Computed values

Q: What does r²SCAN+SOC give for Mg incorporated on the Al sublattice (MgAl) (next to 3 C) in rhombohedral Al8C3N4 (space group R-3m) (on 1 of 24 sublattice sites)?
A: The density of states within about 0.4 eV of the Fermi level is 0.124 states/eV per atom.

Task: estimate the DFT-r2SCAN result for Mn incorporated on the Nb sublattice (MnNb) in Nb2CuC MAX phase (on 1 of 16 sublattice sites).
Answer: density of states within about 0.4 eV of the Fermi level 0.602 states/eV per atom

Task: estimate the HISS result for Al incorporated on the Sn sublattice (AlSn) in cubic HgSnBi2 (space group Fm-3m) (on 1 of 8 sublattice sites).
Answer: density of states within about 0.4 eV of the Fermi level 0.527 states/eV per atom

Task: estimate the DFT-PBEsol result for S incorporated on the N sublattice (SN) (next to 6 Ti) in triclinic Ti5Hf2C2N5 (space group P-1) (on 1 of 10 sublattice sites).
Answer: density of states within about 0.4 eV of the Fermi level 0.342 states/eV per atom

Q: What does r²SCAN+D3(BJ)-ATM give for O incorporated on the N sublattice (ON) in hexagonal Zr4GaPN2 (space group P-6m2) (on 1 of 8 sublattice sites)?
A: The density of states within about 0.4 eV of the Fermi level is 0.318 states/eV per atom.

Task: estimate the AM05 result for W2Co2Cu3Ni (space group Fmmm).
Answer: density of states within about 0.4 eV of the Fermi level 1.226 states/eV per atom

Q: What does BEEF-vdW give for monoclinic Sr2ScZrO6 (space group C2/m)?
A: The density of states within about 0.4 eV of the Fermi level is 0.893 states/eV per atom.

Q: What does DFT (LDA) give for neutral Zn on the Zr site (ZnZr) (next to 3 Sc, 12 Zn and 1 Zr) in trigonal ScZr3Zn8 (space group P3m1) (calculated in a cell of 36 atoms)?
A: The density of states within about 0.4 eV of the Fermi level is 0.816 states/eV per atom.

Q: What does DFT-PBEsol give for Li substituting for Au (site 6 of 7) in Pd2Au7CuSn6 (space group Pm) (1 in 14)?
A: The density of states within about 0.4 eV of the Fermi level is 0.354 states/eV per atom.

Q: What does DFT-PBEsol give for orthorhombic Hf3Co2Si3 (space group Cmcm)?
A: The density of states within about 0.4 eV of the Fermi level is 0.718 states/eV per atom.

Task: estimate the DFT-r2SCAN result for Au incorporated on the Pd sublattice (AuPd) in tetragonal NbRh2Pd (space group P4/mmm) (on 1 of 8 sublattice sites).
Answer: density of states within about 0.4 eV of the Fermi level 0.614 states/eV per atom

Task: estimate the DFT-PBEsol result for Sr2In2Al (space group C2/m).
Answer: density of states within about 0.4 eV of the Fermi level 0.508 states/eV per atom

Q: What does DFT-r2SCAN give for a neutral native Pb interstitial (Pb_i) in tetragonal PuPb2 (space group I4_1/amd) (calculated in a cell of 24 atoms)?
A: The density of states within about 0.4 eV of the Fermi level is 1.159 states/eV per atom, the spin polarisation near the Fermi level is 56.02 %, the net spin moment of the cell is 43.7 μB and the largest spin moment on one atom is 5.334 μB.

Q: What does optPBE-vdW give for a neutral native La interstitial (La_i) in tetragonal La5CSe4 (space group I4) (calculated in a cell of 40 atoms)?
A: The density of states within about 0.4 eV of the Fermi level is 0.514 states/eV per atom.

Q: What does DFT-r2SCAN give for As incorporated on the Sn sublattice (AsSn) in trigonal Pd6Sn2P (space group P31m) (on 1 of 12 sublattice sites)?
A: The density of states within about 0.4 eV of the Fermi level is 0.277 states/eV per atom.

Q: What does DFT-r2SCAN give for W substituting for Mo in NbMoCo6 (space group Pmm2) (1 in 4)?
A: The density of states within about 0.4 eV of the Fermi level is 0.849 states/eV per atom, the spin polarisation near the Fermi level is -41.14 %, the net spin moment of the cell is 24.72 μB and the largest spin moment on one atom is 1.385 μB.

Q: What does DFT-PBEsol give for the neutral C interstitial (C_i) in monoclinic Co3Ni4Cu (space group P2/m) (calculated in a cell of 32 atoms)?
A: The density of states within about 0.4 eV of the Fermi level is 1.224 states/eV per atom, the spin polarisation near the Fermi level is -60.50 %, the net spin moment of the cell is 26.23 μB and the largest spin moment on one atom is 1.694 μB.

Task: estimate the WC result for neutral Zn on the La site (ZnLa) in tetragonal La2Zn3GaGe4 (space group P-4m2) (calculated in a cell of 30 atoms).
Answer: density of states within about 0.4 eV of the Fermi level 0.307 states/eV per atom

Task: estimate the DFT-r2SCAN result for hexagonal Co12CuPd3 (space group P-6m2).
Answer: density of states within about 0.4 eV of the Fermi level 0.780 states/eV per atom, spin polarisation near the Fermi level -66.15 %, largest spin moment on one atom 1.921 μB and energy of mixing from Co3Cu and Co3Pd in the P-6m2 structure -6.721 meV/atom

Q: What does mBEEF give for a neutral La vacancy defect (VLa) in tetragonal La2CrIr3P4 (space group P-4m2) (calculated in a cell of 30 atoms) (remark: not the ground state)?
A: The density of states within about 0.4 eV of the Fermi level is 0.409 states/eV per atom, the spin polarisation near the Fermi level is 3.84 % and the largest spin moment on one atom is 3.194 μB.

Q: What does r²SCAN+D3(BJ) give for trigonal CaLaAl2Si2 (space group P-3m1)?
A: The density of states within about 0.4 eV of the Fermi level is 0.396 states/eV per atom.

Q: What does DFT-HSE06 give for C substituting for O in IrO2 (space group P42/mnm) (6.25% C)?
A: The density of states within about 0.4 eV of the Fermi level is 0.311 states/eV per atom.

Q: What does rSCAN give for Au incorporated on the Mo sublattice (AuMo) in orthorhombic ZrMoSi (space group Pnma) (25% Au-doped)?
A: The density of states within about 0.4 eV of the Fermi level is 0.508 states/eV per atom.

Q: What does DFT-r2SCAN give for In substituting for Ag in Ba2AgZn4Ge3 (space group P-4m2) (1 in 4)?
A: The density of states within about 0.4 eV of the Fermi level is 0.294 states/eV per atom.

Q: What does AM05 give for Ga incorporated on the Al sublattice (GaAl) in NiAs-type aluminum arsenide (space group P6_3/mmc) (on 1 of 24 sublattice sites)?
A: The density of states within about 0.4 eV of the Fermi level is 0.243 states/eV per atom.

Task: estimate the r²SCAN-L result for tetragonal Rh2ZnPdBi8 (space group I4/mmm) (remark: doubtful).
Answer: density of states within about 0.4 eV of the Fermi level 0.384 states/eV per atom

Task: estimate the DFT-HSE06 result for Cl incorporated on the C sublattice (ClC) in tetragonal Nb8CN4 (space group P4/mmm) (on 1 of 4 sublattice sites).
Answer: density of states within about 0.4 eV of the Fermi level 0.470 states/eV per atom

Q: What does DFT-PBEsol give for a neutral Ge vacancy (4-fold site) in Sr2Au4ZnGe3 (space group P-4m2) (30-atom cell)?
A: The density of states within about 0.4 eV of the Fermi level is 0.433 states/eV per atom.

Q: What does r²SCAN+SOC give for monoclinic Ir3PtGe4 (space group Pm)?
A: The density of states within about 0.4 eV of the Fermi level is 0.353 states/eV per atom.

Task: estimate the DFT-PBEsol result for Li substituting for Ti (6-fold site) in Ti3C2Si (space group P63/mmc) (5.56% Li).
Answer: density of states within about 0.4 eV of the Fermi level 0.303 states/eV per atom

Task: estimate the r²SCAN+SOC result for I incorporated on the Te sublattice (ITe) in orthorhombic Sn4Sb3Te (space group Cmmm) (on 1 of 4 sublattice sites).
Answer: density of states within about 0.4 eV of the Fermi level 0.454 states/eV per atom

Q: What does r²SCAN+D3(BJ) give for monoclinic tantalum diselenide (space group Cm)?
A: The density of states within about 0.4 eV of the Fermi level is 0.535 states/eV per atom.